monoclinic ordered NiGe₀.₅Si₀.₅ (P2₁), (001) face, 9.1 Å thin film; PBE (remark: doubtful: it includes the strain energy of another functional's geometry); specific surface energy 0.5 J/m2
Nb2CN (P3m1), (11-20) surface, 8.1 Å film; r²SCAN (remark: doubtful: it includes the strain energy of another functional's geometry); specific surface energy 1.5 J/m2
monoclinic HfVO₄ (P2₁/c), (001) face, 10.2 Å thin film; PBEsol; specific surface energy 1.1 J/m2
orthorhombic Ba₂CdAs₂ (Cmc2₁), (100) face, 6.8 Å thin film; r²SCAN; specific surface energy 0.8 J/m2
orthorhombic MgSiN₂ (Pna2₁), (010) face, 6.5 Å thin film; PET-MAD-S 1.6+D3(BJ) (machine-learned potential); specific surface energy 2.4 J/m2
tetragonal TiRuGe (P4/nmm), (001) face, 12.1 Å thin film; revPBE; specific surface energy 0.8 J/m2
rhombohedral LiSbTe₂ (R3̄m), (112̄0) face, 6.4 Å thin film; PET-OMAD-S (machine-learned potential); specific surface energy 0.5 J/m2
trigonal CoCuAl₃ (P3m1), (112̄0) face, 8.1 Å thin film; LDA (remark: doubtful: it includes the strain energy of another functional's geometry); specific surface energy 1.9 J/m2
tetragonal Cu₄Zn (I4/m), (110) face, 8.2 Å thin film; PET-OMat-S (machine-learned potential); specific surface energy 1.7 J/m2
In2Ga3As5 (R3m), (11-20) surface, 4.1 Å film; PET-OMAD-S (machine-learned potential); specific surface energy 0.5 J/m2
α-V2O5 (Pmmn), (010) surface, 5.8 Å film; LDA (remark: doubtful: it includes the strain energy of another functional's geometry); specific surface energy 1.0 J/m2
rhombohedral PbCdSeTe (R3m), (112̄0) face, 8.5 Å thin film; LAK (remark: doubtful: it includes the strain energy of another functional's geometry); specific surface energy 0.1 J/m2